First-principles data

We ran r2SCAN on HfZr3CN3 (Amm2, orthorhombic) (uniaxial strain ε = -2.4% along [001]) and found that its N(E) within ~0.2 eV of E_F is 0.254 states/eV per atom, its energy difference ΔE with respect to the unstrained lattice is 12.45 meV/atom and its axial stress under uniaxial loading (tensile positive) is -14.35 GPa.

When MoAs (molybdenum monoarsenide) (I4_1md, tetragonal) is calculated with PBEsol, the mean atomic volume is 15.9 Å³/atom.